Simulation summary

Ga5NSb4 [No. 82] by PET-MAD-S 1.6 (machine-learned potential) => single-crystal elastic constant C44 45.10 GPa
Sc3C2Cl [P-3m1] by DFT-PBEsol (remark: doubtful) => directionally averaged hole effective mass (harmonic mean) 0.359 m₀
PbHgS2 [R3m], at 3 GPa by PET-MAD-S 1.6+D3(BJ) (machine-learned potential) => V/N 22.6 Å³/atom
hafnium zirconium sulfide (HfZrS4) [No. 125] by DFT-PBEsol => lowest zone-center optical phonon frequency (negative if imaginary) -56.92 cm⁻¹
CsCl-type LaZn [Pm-3m], -3% biaxial strain in the (111) plane by DFT-PBE (remark: without LO-TO splitting) => top zone-centre optical mode 133 cm⁻¹
magnesium zinc oxide (MgZn6O7) [No. 8] by SevenNet-0 (machine-learned potential) (remark: without LO-TO splitting) => top zone-centre optical mode 558 cm⁻¹
Cd2Sn2S2TeSe [No. 25] by DFT-PBE => mass density 5.893 g/cc, average nearest-neighbor distance ⟨d_NN⟩ 2.823 Å, lattice parameter along the a axis 4.106 Å, b lattice parameter 6.029 Å, unit-cell edge length c 16.68 Å, average of the 6 shortest interatomic distances from the Cd site 2.958 Å
ScGe2NbO8 [No. 82], +2% strain applied along the [001] axis by DFT-PBEsol => V/N 10.1 Å³/atom